| Crystal | Space group | Functional | Remark | Result |
|---|---|---|---|---|
| RbVCl3 | #194 | r²SCAN | not the ground state; without LO-TO splitting | top optical phonon 335 cm-1 |
| Mg4CdZnO6 | #12 | r2SCAN-L | - | theoretical smallest direct gap 2.950 eV |